Calculated properties

* orthorhombic CrO8VW2 (space group Cmmm, no. 65): r²SCAN+U me* 1.40 m_e
* Mg2AuZn (space group P21/m): DFT (r2SCAN) Zn-site Vzz 5.49 ×10²¹ V/m², electric field gradient asymmetry η at the zinc nucleus 0.63, magnitude of CQ(Zn) 16.2 MHz, highest-frequency Zn NQR line 4.55 MHz
* tetragonal AlMoNi14 (space group P4/mmm, no. 123): DFT (r2SCAN) number of electrons in occupied 4d states per Mo atom 5.4, band center ε_4d − EF of occupied Mo states -3.59 eV, number of electrons in occupied 3d states per Ni atom 8.8, band center ε_3d − EF of occupied Ni states -2.25 eV, number of electrons in occupied 3p states per Al atom 2.6, band center ε_3p − EF of occupied Al states -4.44 eV
* monoclinic As3CuHfLa (space group P2_1/m, no. 11): DFT (r2SCAN) magnitude of CQ(Hf) 385 MHz, highest-frequency Hf NQR line 82.4 MHz, Cu-site Vzz -2.12 ×10²¹ V/m², electric field gradient asymmetry η at the copper nucleus 0.88, magnitude of CQ(Cu) 11.3 MHz, highest-frequency Cu NQR line 6.32 MHz
* tetragonal MnPt9Sc2 (space group P4/mmm, no. 123): DFT (r2SCAN) volume scaling exponent of the magnetic moment 0.55, bulk modulus −V(∂P/∂V) 220 GPa
* tetragonal CaNSbSr2 (space group P4/mmm, no. 123): r²SCAN+rVV10 number of electrons in occupied 5s states per Sb atom 1.8, occupied Sb 5s band center relative to the valence band maximum -8.72 eV, number of electrons in occupied 5p states per Sb atom 4.9, occupied Sb 5p band center relative to the valence band maximum -1.89 eV, number of electrons in occupied 2p states per N atom 4.9, occupied N 2p band center relative to the valence band maximum -1.37 eV
* rhombohedral InMg6Sn12 (space group R-3, no. 148): DFT (r2SCAN) cell volume per atom 26 Å³ per atom
* EuPO4 (space group P21/c), 151Eu Mössbauer spectrum: DFT (r2SCAN) Eu Mössbauer isomer shift with respect to EuF3 0.4 mm/s
* tetragonal Cr4IrV5 (space group P4/mmm, no. 123): DFT (r2SCAN) unscreened intraband plasma energy 4.13 eV, lowest of the three principal unscreened plasma energies 3.11 eV, energy of the lowest-lying plasmon 10.67 eV, αs (opaque sample) 41 %, visible light transmittance of a 10 nm film 13 %, hyperbolic bandwidth 0.00 eV
* monoclinic CdLi8Tl3 (space group Cm, no. 8): DFT (r2SCAN) spectral position of the reflectivity minimum 480 nm, dip reflectance 43 %
* orthorhombic GaPt2Ti (space group Pmmn, no. 59): DFT (r2SCAN) DOS(EF) 0.61 per eV per atom
* TaW7 (space group R-3m): DFT (r2SCAN) number of electrons in occupied 5d states per Ta atom 4.0, band center ε_5d − EF of occupied Ta states -2.72 eV, number of electrons in occupied 5d states per W atom 4.9, band center ε_5d − EF of occupied W states -3.00 eV